TASK on r2SCAN geometries gives 3C-SiC (F-43m) with B on 0.926% of the C sites (4.5×10²⁰ cm⁻³) (periodic array of neutral dopants, at the undoped r2SCAN lattice, no spin-orbit coupling) (remark: not checked against measurements) a computed host Eg without dopants of 1.990 eV.
r2SCAN predicts that SnO2 (P42/mnm) with Hf on 6.25% of the Sn sites (1.7×10²¹ cm⁻³) (periodic array of neutral dopants, at the undoped r2SCAN lattice, no spin-orbit coupling) (remark: not checked against measurements) has a computed host Eg without dopants of 1.787 eV and a computed bandgap from the top of the filled bands to the bottom of the empty bands in the doped cell, on the sampled k-mesh of 2.025 eV.
TASK on r2SCAN geometries predicts that GaAs (F-43m) with C on 3.7% of the Ga sites (8.1×10²⁰ cm⁻³) (periodic array of neutral dopants, at the undoped r2SCAN lattice, no spin-orbit coupling) (remark: not checked against measurements) has a computed host Eg without dopants of 1.543 eV.
r2SCAN gives InGaZnO4 (space group R3m) with 6.25% Ta substitution on the Ga sublattice (7.7×10²⁰ cm⁻³) (host crystal with unmixed Ga and Zn layers at its undoped r2SCAN lattice constants, regularly spaced neutral dopants, without spin-orbit effects) (remark: not checked against measurements) a computed host Eg without dopants of 1.746 eV.
r2SCAN predicts that heavily hafnium-doped SnO2 (P42/mnm) with 3.12% tin-site substitution (8.6×10²⁰ cm⁻³) (periodic neutral impurities, r2SCAN lattice of the undoped host, spin-orbit coupling neglected) (remark: not checked against measurements) has a computed host Eg without dopants of 1.787 eV and a computed bandgap from the top of the filled bands to the bottom of the empty bands in the doped cell, on the sampled k-mesh of 1.904 eV.
TASK on r2SCAN geometries predicts that Si3Ge (P-4m2) containing 1.5×10²¹ C atoms/cm³ in place of 12.5% of the Ge atoms (ordered-alloy model without spin-orbit coupling, periodic arrangement of neutral dopant atoms, undoped bulk r2SCAN cell dimensions) (remark: not checked against measurements) has a computed host Eg without dopants of 0.756 eV and a computed bandgap from the top of the filled bands to the bottom of the empty bands in the doped cell, on the sampled k-mesh of 0.772 eV.
HSE06 on r2SCAN geometries gives 4H-SiC (P63mc) with B on 1.56% of the C sites (7.6×10²⁰ cm⁻³) (periodic array of neutral dopants, site beside 4 Si (quasi-cubic), at the undoped r2SCAN lattice, site symmetry 3m, no spin-orbit coupling) (remark: not checked against measurements) a computed host Eg without dopants of 3.136 eV.
LAK on r2SCAN geometries gives Si3Ge (P-4m2) containing 1.5×10²¹ In atoms/cm³ in place of 4.17% of the Si atoms (ordered alloy, periodic array of neutral dopants, site beside 2 Si and 2 Ge, at the undoped r2SCAN lattice, site symmetry mm2, no spin-orbit coupling) (remark: not checked against measurements) a computed host Eg without dopants of 0.929 eV.
r2SCAN predicts that Si3Ge (P-4m2) containing 1.5×10²¹ B atoms/cm³ in place of 12.5% of the Ge atoms (ordered-alloy model without spin-orbit coupling, periodic arrangement of neutral dopant atoms, undoped bulk r2SCAN cell dimensions) (remark: not checked against measurements) has a computed host Eg without dopants of 0.553 eV.
r2SCAN predicts that InGaZnO4 (R3m) containing 3.1×10²¹ cm⁻³ of Hf_Ga defects (25% of Ga sites) (host crystal with unmixed Ga and Zn layers at its undoped r2SCAN lattice constants, regularly spaced neutral dopants, without spin-orbit effects) (remark: not checked against measurements) has a computed host Eg without dopants of 1.748 eV.
TASK on r2SCAN geometries predicts that GaAs (F-43m) at 6.25% Mg occupancy of the Ga site (1.4×10²¹ Mg atoms per cm³) (periodic neutral impurities, r2SCAN lattice of the undoped host, spin-orbit coupling neglected) (remark: not checked against measurements) has a computed host Eg without dopants of 1.537 eV.
LAK on r2SCAN geometries gives InAs (space group F-43m) doped with 6.6×10²⁰ cm⁻³ Se occupying 3.7% of the As sublattice (regular array of uncharged dopant atoms, r2SCAN+rVV10-optimized cell of the undoped host, spin-orbit effects omitted) (remark: not checked against measurements) a computed host Eg without dopants of 0.587 eV.
r2SCAN predicts that 3C-SiC (F-43m) with N on 1.56% of the Si sites (7.6×10²⁰ cm⁻³) (periodic array of neutral dopants, at the undoped r2SCAN lattice, site symmetry 3m, no spin-orbit coupling) (remark: not checked against measurements) has a computed host Eg without dopants of 1.720 eV.
TASK on r2SCAN geometries predicts that ZnO (P63mc) with Sn on 1.39% of the Zn sites (5.9×10²⁰ cm⁻³) (periodic array of neutral dopants, at the undoped r2SCAN lattice, no spin-orbit coupling) (remark: not checked against measurements) has a computed host Eg without dopants of 2.066 eV and a computed bandgap from the top of the filled bands to the bottom of the empty bands in the doped cell, on the sampled k-mesh of 0.350 eV.
LAK on r2SCAN geometries gives Ga-doped 3C-SiC (F-43m) with 3.7% of the C sites substituted (1.8×10²¹ cm⁻³) (periodic neutral impurities, r2SCAN lattice of the undoped host, spin-orbit coupling neglected) (remark: not checked against measurements) a computed host Eg without dopants of 2.132 eV.
TASK on r2SCAN geometries gives GaAs (F-43m) with Si on 6.25% of the As sites (1.4×10²¹ cm⁻³) (periodic array of neutral dopants, at the undoped r2SCAN lattice, no spin-orbit coupling) (remark: not checked against measurements) a computed host Eg without dopants of 1.537 eV.